Simulation summary

compound	functional	result
CH2CNH adsorbed on the Al/Cu-terminated (001) surface of η2-CuAl, indexed with b < c < a	rev-vdW-DF2	shortest C–Al bond length between adsorbate and surface 2.06 Å; shortest N–Al bond length between adsorbate and surface 1.94 Å; intra-adsorbate C–H bond length 1.10 Å; d_C–C of the adsorbed species 1.43 Å; intra-adsorbate C–N bond length 1.35 Å; intra-adsorbate N–H bond length 1.03 Å
CHCHCHCHCH on Al-terminated Ni2Al3(10-11)	rev-vdW-DF2	shortest C–Al bond length between adsorbate and surface 2.00 Å; length of the longest C-C bond within the adsorbed species 1.54 Å
CNH on Al-terminated NiAl(100)	rev-vdW-DF2	shortest C–Al bond length between adsorbate and surface 1.96 Å; shortest C–Ni bond length between adsorbate and surface 2.19 Å; shortest N–Al bond length between adsorbate and surface 1.96 Å; intra-adsorbate C–N bond length 1.49 Å; intra-adsorbate N–H bond length 1.02 Å